## WMo2VS8 [P3m1], Vac_S^0 center (site 2 of 8), 36 atoms/cell
rVV10 results
avg. 1NN radial relaxation around the defect (+ outward, − inward): 0.352 Å
largest atomic shift in the host crystal: 1.471 Å

## ordered ScHf0.5Zr2Ti0.5 [P4/mmm], V_Sc^0 center (next to 4 Hf and 8 Zr), 32 atoms/cell
r²SCAN results
avg. 1NN radial relaxation around the defect (+ outward, − inward): 0.003 Å
largest atomic shift in the host crystal: 0.042 Å

## Au2CuZn4 [R-3m], V_Cu^0 center, 28 atoms/cell
r²SCAN results
avg. 1NN radial relaxation around the defect (+ outward, − inward): -0.023 Å
largest atomic shift in the host crystal: 0.065 Å

## Pt2Ag3 [P2/m], V_Pt^0 center (next to 10 Ag and 2 Pt), 40 atoms/cell
r²SCAN results
avg. 1NN radial relaxation around the defect (+ outward, − inward): -0.024 Å
largest atomic shift in the host crystal: 0.063 Å

## Ca2Cu3ZnGa4 [P-4m2], neutral Zn-on-Ga antisite (site 1 of 3), 30-atom cell
r²SCAN results
avg. 1NN radial relaxation around the defect (+ outward, − inward): 0.005 Å
largest atomic shift in the host crystal: 0.112 Å

## SrCaAuAl [Amm2], Al_Sr^0 center, 24 atoms/cell
r²SCAN results
avg. 1NN radial relaxation around the defect (+ outward, − inward): -0.321 Å
largest atomic shift in the host crystal: 0.994 Å

## RbLiCdS2 [I-4m2], V_Li^0 center, 25 atoms/cell
r²SCAN results
avg. 1NN radial relaxation around the defect (+ outward, − inward): 0.171 Å
largest atomic shift in the host crystal: 0.177 Å

## BaZnBiSb [C2/m], Sb_Bi^0 center, 32 atoms/cell
r²SCAN results
avg. 1NN radial relaxation around the defect (+ outward, − inward): -0.030 Å
largest atomic shift in the host crystal: 0.031 Å

## TaRhCu2 [I-4m2], neutral Cu vacancy (site 2 of 2), 36-atom cell
r²SCAN results
avg. 1NN radial relaxation around the defect (+ outward, − inward): -0.019 Å
largest atomic shift in the host crystal: 0.086 Å

## LuCrO4 [I41/amd], neutral O vacancy, 36-atom cell
r²SCAN results
avg. 1NN radial relaxation around the defect (+ outward, − inward): 0.117 Å
largest atomic shift in the host crystal: 0.272 Å

## Sr3Mg4Au4 [Immm], V_Sr^0 center (14-fold site), 33 atoms/cell
r²SCAN results
avg. 1NN radial relaxation around the defect (+ outward, − inward): 0.002 Å
largest atomic shift in the host crystal: 0.120 Å

## In3GaP4 [P-4m2], neutral In vacancy (site 1 of 2), 32-atom cell
r²SCAN results
avg. 1NN radial relaxation around the defect (+ outward, − inward): -0.149 Å
largest atomic shift in the host crystal: 0.194 Å

## ordered InAs0.2Sb0.8 [Cm], V_Sb^0 center (site 2 of 4), 30 atoms/cell
r²SCAN results
avg. 1NN radial relaxation around the defect (+ outward, − inward): -0.280 Å
largest atomic shift in the host crystal: 0.945 Å

## La3Ti4O12 [Amm2], V_O^0 center (site 4 of 5), 38 atoms/cell
r²SCAN results
avg. 1NN radial relaxation around the defect (+ outward, − inward): 0.036 Å
largest atomic shift in the host crystal: 0.235 Å

## ordered MgS0.5Te0.5 [R3m], V_Te^0 center, 64 atoms/cell
r²SCAN results
avg. 1NN radial relaxation around the defect (+ outward, − inward): -0.319 Å
largest atomic shift in the host crystal: 0.569 Å

## PdAu9Ag2 [P4/mmm], V_Ag^0 center, 24 atoms/cell
r²SCAN results
remark: doubtful: the cell, or its vacuum, may be too small for this result
avg. 1NN radial relaxation around the defect (+ outward, − inward): -0.039 Å

## Sr2RuGaN [P4/mmm], N_Ga^0 center, 30 atoms/cell
r²SCAN results
avg. 1NN radial relaxation around the defect (+ outward, − inward): -0.266 Å
largest atomic shift in the host crystal: 0.267 Å

## ordered Sn0.25Si0.75 [C2/m], Sn_Si^0 center (site 2 of 3), 32 atoms/cell
r²SCAN results
avg. 1NN radial relaxation around the defect (+ outward, − inward): 0.155 Å
largest atomic shift in the host crystal: 0.204 Å

## RbHSeO4 [P1], V_H^0 center (site 2 of 3), 42 atoms/cell
HSE results
avg. 1NN radial relaxation around the defect (+ outward, − inward): -0.016 Å
largest atomic shift in the host crystal: 0.201 Å

## Ba6S5Te [C2/m], neutral S vacancy (site 3 of 3), 36-atom cell
r²SCAN results
avg. 1NN radial relaxation around the defect (+ outward, − inward): 0.120 Å
largest atomic shift in the host crystal: 0.146 Å

## MgCd3Zn2O6 [Pm], V_O^0 center (site 3 of 6), 24 atoms/cell
r²SCAN results
avg. 1NN radial relaxation around the defect (+ outward, − inward): -0.151 Å
largest atomic shift in the host crystal: 0.294 Å

## Ba2Mg6Ga3 [P31m], Mg_Ba^0 center, 33 atoms/cell
GGA-PBEsol results
remark: doubtful: the cell's symmetry or starting geometry may have kept it from a lower structure
avg. 1NN radial relaxation around the defect (+ outward, − inward): -0.046 Å
largest atomic shift in the host crystal: 0.161 Å

## ordered Sn0.5Ge2.5N4 [I-4], V_N^0 center (next to 3 Ge), 28 atoms/cell
r²SCAN results
avg. 1NN radial relaxation around the defect (+ outward, − inward): -0.046 Å
largest atomic shift in the host crystal: 0.159 Å

## Hf3ZrRu4 [Pmmm], neutral Zr-on-Ru antisite (next to 4 Hf and 4 Zr), 32-atom cell
r²SCAN results
avg. 1NN radial relaxation around the defect (+ outward, − inward): 0.058 Å
largest atomic shift in the host crystal: 0.062 Å

## Zr3ZnIn2 [P4/mmm], V_Zn^0 center, 24 atoms/cell
r²SCAN results
avg. 1NN radial relaxation around the defect (+ outward, − inward): -0.026 Å
largest atomic shift in the host crystal: 0.049 Å

## Na2TlFeO4 [P2/m], neutral O vacancy (6-fold site), 32-atom cell
HSE results
avg. 1NN radial relaxation around the defect (+ outward, − inward): 0.042 Å
largest atomic shift in the host crystal: 0.852 Å

## LiMnAsO5 [P-1], As_Mn^0 center (site 1 of 2), 32 atoms/cell
r²SCAN results
avg. 1NN radial relaxation around the defect (+ outward, − inward): -0.043 Å
largest atomic shift in the host crystal: 0.101 Å

## MgZn5S3Te3 [P3m1], Zn_Te^0 center (site 1 of 3), 36 atoms/cell
r²SCAN results
avg. 1NN radial relaxation around the defect (+ outward, − inward): -0.099 Å
largest atomic shift in the host crystal: 0.230 Å

## MoCoNi2Si5 [I-4m2], Mo_Co^0 center, 45 atoms/cell
r²SCAN results
remark: doubtful: a reported test of magnetic order or of stability may not show what is said of it
avg. 1NN radial relaxation around the defect (+ outward, − inward): 0.180 Å
largest atomic shift in the host crystal: 1.230 Å

## In2GaP2As [Pm], V_P^0 center (site 2 of 4), 24 atoms/cell
r²SCAN results
avg. 1NN radial relaxation around the defect (+ outward, − inward): -0.036 Å
largest atomic shift in the host crystal: 0.479 Å

## CrCo2Zn2 [I4/mmm], V_Cr^0 center, 25 atoms/cell
r²SCAN results
avg. 1NN radial relaxation around the defect (+ outward, − inward): -0.099 Å
largest atomic shift in the host crystal: 0.111 Å

## ZrPdTe4 [P-3m1], Pd_Te^0 center (next to 3 Pd), 24 atoms/cell
r²SCAN+rVV10 results
avg. 1NN radial relaxation around the defect (+ outward, − inward): -0.015 Å
largest atomic shift in the host crystal: 0.102 Å